Computed values

We ran rVV10 on a two-dimensional (2D) nanosheet of Nb1 S4 Te2 W2 (space group Cm) (2-layer-thick film) and found that its energy of cleavage is 0.52 J/m².
We ran DFT-HSE06 on a (101)-oriented Fe2 Ni2 Pd1 Pt1 surface (space group P4/mmm) (10.2-Å-thick slab) and found that its theoretical bandgap energy is 0.00 eV.
When RhCo2Al3 (space group P4/mmm) is calculated with DFT-r2SCAN, the cell volume per atom is 12.0 A^3/atom.
We ran DFT-HSE06 on ordered ScTiNi4Al1.5Ga0.5 (space group Cm) and found that its DOS within ~0.4 eV of EF is 0.538 states/eV per atom.
We ran SG4 on Ca1 La2 O6 Zr1 (space group P2_1/c) and found that its theoretical Eg (direct) is 4.312 eV.
When tellurium replacing phosphorus (Te(P)) (4-fold site) in P3 Pd4 Sr2 (space group I-4m2) (1 of 15 replaced) is calculated with WC (remark: doubtful: it includes the strain energy of another functional's geometry), the ΔE_sub is 0.81 eV.
We ran SOGGA on sodium replacing iridium (Na(Ir)) in Ir1 Sn2 (space group Fm-3m) (1 of 8 replaced) and found that its DOS within ~0.4 eV of EF is 0.387 states/eV per atom.
We ran DFT-r2SCAN on Ni substituting for Co (6-fold site) in Ta6Co7 (space group R-3m) (1 in 28) and found that its lattice parameter along the a axis is 4.830 angstrom, its lattice constant c is 25.91 angstrom, its average bond length at the dopant site (6 nearest neighbors) is 2.409 angstrom and its change in average atomic volume is 0.078 %.
When Se substituting for Sn in Cu2HgSnS4 (space group I-42m) (1 in 5) is calculated with DFT (LDA) (remark: doubtful: it includes the strain energy of another functional's geometry), the ΔE_sub is 2.34 eV.
We ran r2SCAN+D3(BJ) on a neutral vacant sulfur site (Va(S)) (site 6 of 6) in Mo1 S3 Ta1 Te1 (space group Pm) (24 atoms per supercell) and found that its mean radial shift ⟨Δr⟩ of the defect's first neighbours (negative if inward) is -0.068 angstrom and its maximum host-atom displacement Δr_max is 0.113 angstrom.
When cesium replacing barium (Cs(Ba)) in Ba3 Ge1 O5 (space group P-43m) (1 of 12 replaced) is calculated with MS-PBEl, the net spin magnetization integrated over the cell is 1 μB and the maximum site-projected spin moment is 0.396 μB.
We ran r2SCAN+rVV10+SOC on a (010)-oriented In1 P1 Rb1 surface (space group C2/m) (4.2-Å-thick slab) and found that its surface energy per unit area is 0.57 J/m².
We ran optPBE-vdW on a (101)-oriented Ag1 Lu1 Te2 surface (space group P-42_1m) (7.7-Å-thick slab) (remark: doubtful: it includes the strain energy of another functional's geometry) and found that its surface energy per unit area is 0.53 J/m².
We ran DFT-r2SCAN on lanthanum replacing yttrium (La(Y)) in Bi1 Pt2 Y2 (space group P4/mbm) (1 of 12 replaced) and found that its lattice parameter along the a axis is 7.975 angstrom, its lattice constant c is 3.615 angstrom, its average bond length at the dopant site (6 nearest neighbors) is 3.044 angstrom and its change in average atomic volume is 1.002 %.
We ran PET-OMAD-S (machine-learned potential) on ordered Mg0.75Cd0.25TaCu4 (space group P-43m) and found that its bulk modulus is 140 GPa.
We ran PET-MAD-S 1.6 (machine-learned potential) on Si substituting for Ge in Hf2Ge (space group I4/mcm) (1 in 8) and found that its ΔE_sub is -0.23 eV.
When the (100) surface of Ba6Au2Al (space group Fmmm) (11.4 Å film) is calculated with r2SCAN+SOC, the DOS within ~0.2 eV of EF is 0.927 states/eV per atom.
We ran WC on a (100)-oriented Au1 V5 surface (space group Cmmm) (8.7-Å-thick slab) and found that its vacuum work function is 4.55 eV.
We ran r2SCAN+rVV10 on As2 Ni1 Sr1 V1 (space group I-4m2) and found that its DOS within ~0.4 eV of EF is 0.485 states/eV per atom, its spin polarization ratio near the Fermi energy is 40.34 % and its maximum site-projected spin moment is 1.543 μB.
When a neutral magnesium antisite on the zinc site (Mg(Zn)) (site 1 of 2) in Cd1 Mg1 O6 Zn4 (space group P3) (36 atoms per supercell) is calculated with DFT-HSE06, the theoretical largest eigenvalue gap in the neighborhood of the Fermi level is 2.717 eV and the theoretical HOMO-LUMO gap is 2.717 eV.
When a film, in (101) orientation, of Ag1 Eu1 F1 Se1 (thickness of about 11 Å, with substitution of the outermost Se by Te) is calculated with DFT-r2SCAN, the magnetic moment per atom is 1.75 μB per atom.
When phosphorus replacing selenium (P(Se)) (next to 1 Mo and 2 Ti) in Mo2 Nb1 Se8 Ti1 (space group Pmm2) (1 of 16 replaced) is calculated with DFT-r2SCAN, the DOS within ~0.4 eV of EF is 0.447 states/eV per atom.
When InGaAl4P6 (space group P3m1) is calculated with DFT-HSE06, the theoretical largest eigenvalue gap in the neighborhood of the Fermi level is 1.815 eV and the theoretical HOMO-LUMO gap is 1.815 eV.
When Mo1 S1 Se3 Ta1 (space group P3m1) is calculated with r2SCAN+D3(BJ), the DOS within ~0.4 eV of EF is 0.337 states/eV per atom.